{"formula": "NaLi3Ag2Sb2", "sg": "P-4m2, no. 115", "xc": "r2SCAN", "shear modulus [GPa]": 26, "Young's modulus (Y) [GPa]": 65}
{"formula": "copper molybdate", "sg": "Cm, no. 8", "xc": "derived from Berry phases for the Born charges (r2SCAN)", "largest principal value of Z*(Mo) [e]": 7.60}
{"formula": "Cs2Hg2ZnSnSb4", "sg": "Pmn2_1, no. 31", "xc": "Boltzmann equation in r2SCAN", "coherence fraction κC/(κP + κC) at room temperature from r2SCAN BTE calculations [%]": 15.61, "mean relative phonon linewidth at room temperature (BTE, r2SCAN) [%]": 3.53}
{"formula": "TaBO4", "sg": "I41/amd", "xc": "HSE06", "theoretical VBM–CBM gap [eV]": 5.26}
{"formula": "YBeGe2(0 0 1) surface", "sg": "Cmcm, no. 63", "xc": "r2SCAN+rVV10", "vacuum work function [eV]": 3.89}
{"formula": "HfFe4P12", "sg": "Im-3", "xc": "r2SCAN", "shear modulus [GPa]": 134, "Young's modulus (Y) [GPa]": 319}
{"formula": "Ru2ZrGe", "sg": "Fm-3m", "xc": "r2SCAN+rVV10", "incompressibility [GPa]": 229}
{"formula": "Ni3Sc12N12H2", "sg": "Immm", "xc": "r2SCAN", "density ρ [g/cm^3]": 4.68, "energy above the lowest-energy combination of other phases [meV/atom]": 45, "cohesive energy [eV/atom]": 6.05, "Fermi-level density of states [per eV per atom]": 0.11}
{"formula": "Ba2MgF6(01-12) surface", "sg": "P-3m1, no. 164", "xc": "r2SCAN", "surface energy [J/m^2]": 0.57}
{"formula": "Sc4Nb4MoC4N5", "sg": "P-3m1, no. 164", "xc": "PBEsol", "density ρ [g/cm^3]": 6.50, "energy above the lowest-energy combination of other phases [meV/atom]": 52, "Fermi-level density of states [per eV per atom]": 0.24}
{"formula": "Ca2NiCuH6", "sg": "Fm-3m, no. 225", "case": "spin-orbit: if heavy", "xc": "phonons alone in r2SCAN, at 300 K", "resistivity due to phonon scattering at room temperature, calculated with the r2SCAN functional and any correction for spin-orbit interaction [μΩ cm]": 6.43, "electron λ_mfp (300 K, r2SCAN, any SOC correction applied) [nm]": 31.0}
{"formula": "ThSn2N", "sg": "P4/nmm, no. 129", "xc": "r2SCAN", "theoretical VBM–CBM gap [eV]": 0.00}
{"formula": "Mg2MnCu3Bi3", "sg": "Imm2, no. 44", "xc": "r2SCAN", "largest atomic magnetic moment [μ_B]": 4.31, "magnetization [T]": 0.00, "absolute value of the spin polarization at EF [%]": 0.00, "ferromagnetic stabilization energy relative to the lowest competing magnetic order [meV per magnetic atom]": -12}
{"formula": "Li2Mg12ScAlO16", "sg": "R-3m, no. 166", "xc": "r2SCAN", "pressure dependence of the mean index of refraction d⟨n⟩/dP [10⁻³ per GPa]": -0.97, "highest photoelastic stress coefficient [per TPa]": 2.54, "maximum acousto-optic figure of merit M2 for longitudinal waves [10⁻¹⁵ s³/kg]": 0.28, "Brillouin figure (n⁷p²/ρv)_max [10⁻⁹ m² s/kg]": 0}
{"formula": "Ac2Ge2O7", "sg": "P2_12_12_1, no. 19", "xc": "r2SCAN", "net magnetization [Bohr magnetons per atom]": 0.00}
{"formula": "LiWN2(10-12) surface", "sg": "P6_3/mmc, no. 194", "xc": "r2SCAN", "surface energy [J/m^2]": 1.07}